Calculated properties

LAK on r2SCAN geometries gives an O atom (bonded to 2 In and 1 Ga; 2.96 Å from the defect) at interstitial H (charge +1; as a hydroxyl; nearest metals Ga at 2.3 Å, Ga at 2.5 Å, In at 2.7 Å, In at 3.1 Å and In at 3.3 Å) in amorphous indium gallium oxide with an atomic In:Ga ratio of 2:1 (remark: such values missed their lab check; a learned potential made the glass; includes a lasting rearrangement of the glass) a C_Q(¹⁷O) of 4.59 MHz.
ωB97M-V//ωB97X-D3(BJ) predicts that gaseous Al(tBu)2 (name: bis(tert-butyl)aluminium) has an adiabatic ionization energy of 5.73 eV.
r2SCAN+SOC predicts that Heusler MgNi2In (space group Fm-3m) (remark: not checked against measurements) has a dimensionless electron–phonon coupling λ_el-ph of 0.255, a transport lambda from the Eliashberg transport spectral function, 2∫α²_trF(ω)/ω dω of 0.279 and an Allen-Dynes logarithmic average phonon frequency of 11.9 meV.
r²SCAN predicts that a Zn atom (bonded to 4 O; 2.40 Å from the defect) at interstitial H (charge -1; as a hydroxyl; nearest metals Zn at 2.4 Å, In at 2.5 Å, Zn at 2.7 Å, Zn at 2.7 Å and In at 2.9 Å) in amorphous In-Ga-Zn-O (In:Ga:Zn = 2:1:2) (remark: such values missed their lab check; a learned potential made the glass; metals trap two of the electrons, and in HSE06 such forms are almost never as stable as charge +1; includes a lasting rearrangement of the glass; the sign means little, as η is near 1) has a ⁶⁷Zn quadrupole coupling constant (C_Q) of -16.1 MHz and a quadrupole asymmetry parameter η of 0.95.
r2SCAN + T-matrix and Boltzmann transport gives Nb substituting for Ga (NbGa) in wurtzite GaN (space group P6_3mc, #186) (defects of charge +2 at 1×10²⁰ cm⁻³, no scattering by free electrons or holes, mean over crystal directions) (remark: this method missed its lab check on dopants that give free carriers; the defect's scattering is probably a little low) a lattice thermal conductivity reduction at room temperature of 36 % and a thermal resistivity increment ΔW (300 K) of 2.3 m K/kW.
HSE06 (relaxed in HSE06) + transition-state theory with r2SCAN prefactors gives hydrogen interstitial defect in a-In-Ga-O, In/Ga = 1/1 (S8 (180-atom structural model)) (remark: a learned potential made the glass; the activation energy is too high, to judge by measurements) a log10(D [cm²/s]) (q = +1, T = 100 °C) of -21.3, a log10(D [cm²/s]) (q = +1, T = 200 °C) of -16.9, a log10(D [cm²/s]) (q = +1, T = 300 °C) of -14.1 and a log10(D [cm²/s]) (q = +1, T = 400 °C) of -12.1.
r²SCAN predicts that Re substituting for Sc (ReSc) in L12 Al3Sc (remark: not checked against measurements) has an Ω_rel of -12.0 Å3, a dE_f/dε for biaxial strain in the (001) plane, tension positive of 111 meV/% and a dE_f/dε (uniaxial stress ∥ [100], tensile ε > 0) of 46 meV/%.
rev-vdW-DF2 gives N/γ-TiAl(110) (Al-terminated) (periodic surface cell of 1.37 square nanometres) (remark: the surface itself rearranges; lies above a mixture of thinner and denser layers in rev-vdW-DF2; may be far too high, as forms that rebuild the surface were set aside) an eΦ at an adsorbate coverage of 11.0 per nm² of 4.08 eV, an eΦ at an adsorbate coverage of 11.7 per nm² of 4.16 eV and an eΦ at an adsorbate coverage of 13.9 per nm² of 4.09 eV.
LAK on r2SCAN geometries predicts that an O atom (bonded to 2 In and 1 Ga; 2.77 Å from the defect) at interstitial H (charge -1; as a hydroxyl; nearest metals Ga at 2.4 Å, Zn at 2.5 Å, In at 2.6 Å, Zn at 2.7 Å and Ga at 3.1 Å) in amorphous In-Ga-Zn oxide (In:Ga:Zn = 2:1:1) (remark: such values missed their lab check; a learned potential made the glass; metals trap two of the electrons, and in HSE06 such forms are almost never as stable as charge +1; includes a lasting rearrangement of the glass) has a C_Q(¹⁷O) of 4.27 MHz.
GGA-PBEsol gives SiC (space group P63mc) (4H polytype, in shear on (11-22) along [-1-123], other stresses relaxed) (remark: the same calculation in r2SCAN missed its lab check) an ideal shear strength (first maximum of the true stress) of 30.0 GPa.
r2SCAN+rVV10 predicts that HfO2 (Pca2₁) doped with Ce at 6.25% of the cation sublattice ((111) layer under equibiaxial strain of 0%, one Hf30Ce2O64 special quasi-random cell, domain-wall-free switching with interchange of spacer and polar sublayers) (remark: another path to the same state is lower) has a V_TS per cation of 35.22 Å3 and a calculated bandgap energy (at the transition state) of 2.53 eV.
r2SCAN+rVV10 predicts that a wurtzite-phase Al0.67Sc0.33N(0001) layer between two molybdenum (110) contacts held at the same potential (8 cation planes thick, ordered alloy with zigzag chains of the rarer cation, bcc Mo strained to fit the film, abrupt single-domain model, at the interface that the polarization points away from) (remark: not checked against measurements) has an interfacial separation (outermost film cations to first electrode plane) of 2.55 Å, a buckling Δz of the first electrode plane of 0.28 Å, an areal charge density σ of the nearer electrode half from Bader analysis of 3.40 e/nm², an average Bader charge of the film's outermost N atoms of -2.01 e and a maximum protrusion of film nitrogen beyond the film's outermost cations of 0.86 Å.
HSE predicts that a germanium dangling bond back-bonded to three germanium atoms near the interface of HfO2 with Ge(001) (depth 0.4 Å in the Ge, upper (001) face against HfO2, interface 1) (remark: one site in one model) has a net magnetic moment (spin only) in charge state 0 of 1 Bohr magnetons, a nearest-neighbor distance of the Ge atom, to Ge, charge state 0 of 2.457 Å, a Q(Ge) from IAO analysis, charge state 0 of 0.10 e and a maximum Hirshfeld spin moment on a single atom (Ge), charge state 0 of 0.46 Bohr magnetons.
LDA on r2SCAN+rVV10 geometries gives an unsupported 6-cation-layer HfO2 (-111) slab cleaved from the monoclinic P21/c phase (bare, doped with 2 N for O and 1 O vacancy per 44 Å² cell, dopants in the middle layers) (remark: not checked against measurements) a nitrogen incorporation energy with uptake of NH3 and release of H2O of 3.264 eV per N and a vacuum-level step change abs(ΔE_vac(doped) − ΔE_vac(undoped)) of 0.27 eV.
binary-encounter-Bethe (BEB) theory on Hartree-Fock orbitals with an ωB97M-V threshold predicts that gaseous CCl (name: chloromethylidyne radical) (remark: not checked against measurements) has a Maxwellian electron-impact ionization rate coefficient at T_e = 2 eV of 1.3e-16 m³/s, a Maxwellian electron-impact ionization rate coefficient at T_e = 3 eV of 9.9e-16 m³/s, a Maxwellian electron-impact ionization rate coefficient at T_e = 5 eV of 6.4e-15 m³/s and a Maxwellian electron-impact ionization rate coefficient at T_e = 10 eV of 3.3e-14 m³/s.
transition-state theory on ωB97M-V//r2SCAN+rVV10 with a CCSD(T) cluster correction predicts that the etch step (*O)Si(CH3)3 + HF(g) + HF(g) → *OH + HF(g) + SiF(CH3)3(g) (HF breaking the last Si-O back bond, with a second HF as the proton's relay) on α-cristobalite SiO2(101) with 2.4 OSiMe3 and 2.4 OH per nm² (1.63 nm² cell) (remark: r2SCAN+rVV10 missed its lab check on barriers; a higher saddle may lie on the way) has a log10 k (k in s⁻¹) at 25 °C, starting from the adsorbed state of -15.1, a log10 k (k in s⁻¹) at 250 °C, starting from the adsorbed state of -3.4 and a log10 k (k in s⁻¹) at 600 °C, starting from the adsorbed state of 2.8.
transition-state theory on r2SCAN-D4//PBE0-D3(BJ) predicts that the gas-phase reaction SiH3(NSi2H6) → SiH2 + disilazane (NSi2H6: disilylamido) (remark: not checked against measurements; the saddle lies below the separated products) has a log10 of the HPL rate constant k∞ in s⁻¹ at 200 °C of -17.5, a log10 of the HPL rate constant k∞ in s⁻¹ at 300 °C of -12.0 and a log10 of the HPL rate constant k∞ in s⁻¹ at 400 °C of -8.1.
B2GP-PLYP-D3(BJ)//ωB97X-D3(BJ) predicts that the gas-phase dissociative electron attachment e⁻ + AlMe(OMe) → Al(OMe) + CH3⁻ (remark: not checked against measurements) has a thermodynamic threshold energy at 0 K of 1.40 eV.
harmonic transition-state theory on optB88-vdW//rev-vdW-DF2 gives CH2CHCH* → CHCHCH* + H* on N/Ti-terminated TiN(100) (remark: the same calculation in rev-vdW-DF2 missed its lab check on barriers) a 200 °C forward rate constant, log10(k/s⁻¹) of -4.0, a 300 °C forward rate constant, log10(k/s⁻¹) of -1.3, a 400 °C forward rate constant, log10(k/s⁻¹) of 0.6 and a log10 of the reverse rate constant in s⁻¹ at 300 °C, per site at unit coverages of 6.4.
ωB97M-V/SMD//B3LYP-D4 predicts that the wet-etch step in which H3PO4 in water breaks the Al-N bond of the AlN cluster model Al(OH)2(H2O)-NHAl(OH)2(H2O) (3 additional explicit water molecules, 1 M etchant, pathway in which the metal first binds the incoming group) (remark: this method missed its lab check; the change with temperature is unreliable; the metal has fewer neighbors than in many solids, so may react far more easily than its film; the metal may hold too few waters; ωB97M-V's barriers on metals are below measured ones; forms with a further bridge, which can be much lower, were left out) has a ΔG‡ at 80 °C (maximum rise in G from the reactants or any prior minimum) of 53.7 kJ/mol, a decadic logarithm of the Eyring–Polanyi rate per bond in s⁻¹ at 80 °C with etchant at 1 mol dm⁻³ of 4.9, a ΔG‡ at 160 °C (maximum rise in G from the reactants or any prior minimum) of 52.6 kJ/mol and a decadic logarithm of the Eyring–Polanyi rate per bond in s⁻¹ at 160 °C with etchant at 1 mol dm⁻³ of 6.6.
harmonic transition-state theory on r2SCAN+rVV10//rev-vdW-DF2 predicts that the reaction (CH3)2NNH2* → CH3N(CH2)NH2* + H* on Mo(110) (remark: the same calculation in rev-vdW-DF2 missed its lab check on barriers) has a 200 °C forward rate constant, log10(k/s⁻¹) of 8.5, a 300 °C forward rate constant, log10(k/s⁻¹) of 9.3, a 400 °C forward rate constant, log10(k/s⁻¹) of 9.8, a log10 of the reverse rate constant in s⁻¹ at 300 °C, per site at unit coverages of 0.4 and a log₁₀ of the surface reaction probability per collision from the gas phase at 300 °C of 0.0.
PBE0-D3(BJ) on r2SCAN+rVV10 geometries predicts that one Ne atom in amorphous Si44N62H26 (a model of SiN:H at 20 at.% H concentration) (in a ring of 8 Si and 8 N atoms at the bottleneck of a single cell, with a closest contact of 2.12 Å (Ne–H), centered 1.87 Å from the nearest atom in the unperturbed amorphous structure) (remark: not checked against measurements; the glass is a bond-switching model; the barrier is only a lower bound for its path; the top is approximate, as no saddle converged) has a permeation activation energy E_P (maximum along the most favorable pathway through the glass, measured from the free gas) of 1.24 eV and a diffusion activation energy E_D (maximum along the most favourable pathway through the glass, measured from the most stable site) of 1.15 eV.
scalar-relativistic LDA predicts that a single gas-phase pair of neutral Nb and Cd atoms (lowest-energy state found, with respect to the isolated atoms) (remark: not checked against measurements) has an E_int at R = 2.2 Å of 0.524 eV, an E_int at R = 2.4 Å of -0.443 eV, an E_int at R = 2.6 Å of -0.791 eV and an E_int at R = 2.8 Å of -0.847 eV.
r2SCAN+rVV10 gives polar orthorhombic (Pca21) Hf0.5Zr0.5O2 with La on 6.25% of the cation sites and F on 3.12% of the anion sites (stress-free, one quasi-random Hf15Zr15La2O62F2 cell, uniform polarization reversal with oxygen crossing the cation planes, through Pbcm) a mean displacement of the anion sublattice relative to the cation sublattice of 0.724 Å and an effective charge of an anion over its travel of -1.97 e.